## Pd1 Sn1 Zr6 (space group P3)
PET-OMAD-S (machine-learned potential) results
formation energy: -0.38 eV/atom

## Co2N (space group P42/mnm)
BLYP results
formation energy: 0.02 eV/atom

## Co1 Mn2 Ni1 Pt2 (space group P4mm)
MACE-MPA-0 (machine-learned potential) results
remark: not the ground state
formation energy: -0.17 eV/atom

## Ir3 Sc4 (space group R-3m)
SOGGA11 results
formation energy: -0.98 eV/atom

## Pd5 Ru4 (space group I4/mmm)
r²SCAN+rVV10 results
formation energy: 0.15 eV/atom

## Ca1 Se4 W1 (space group P2/c)
DFT-HSE06 results
formation energy: -0.75 eV/atom

## Fe13 Ni1 (space group Amm2)
PET-OMat-S (machine-learned potential) results
formation energy: 0.06 eV/atom

## PtZn2Al (space group P63/mmc)
PET-OMat-S (machine-learned potential) results
formation energy: -0.53 eV/atom

## Fe2S3 (iron(III) sulfide) (space group P21/m)
PET-OMat-S (machine-learned potential) results
formation energy: -0.39 eV/atom

## Cu1 F6 Rb1 (space group R-3)
DFT-PBEsol results
formation energy: -1.45 eV/atom

## C3 N1 Ti2 V2 (space group R-3m)
DFT-PBEsol results
formation energy: -1.00 eV/atom

## ZrMo2S8 (space group C2/m)
rev-vdW-DF2 results
formation energy: -0.65 eV/atom